First-principles data

crystal	case	theory	remark	Arrhenius activation energy of molecular desorption (250 °C) [eV]	log10 of the prefactor of molecular desorption in s⁻¹ (250 °C)	log10 of the rate constant of molecular desorption in s⁻¹ (150 °C)	log10 of the rate constant of molecular desorption in s⁻¹ (250 °C)	log10 of the rate constant of molecular desorption in s⁻¹ (350 °C)
non-crystalline SiO2 with 4.1 surface OH groups per square nanometer	(cyclopentadienyl)tris(dimethylamido)hafnium adsorbed on a full inhibitor layer of butyl(dimethylamino)dimethylsilane (bound by SiMe2(nBu)(NMe2) + H* → SiC6H15* + C2H7N; 2.1 per nm²), less one molecule per cell,, surface cell area 1.45 nm²	transition-state theory on r2SCAN+rVV10	not checked against measurements; one patch of a glass that a learned potential made; the slab has a lower form; with estimated vibrations	0.93	19.1	8.0	10.1	11.5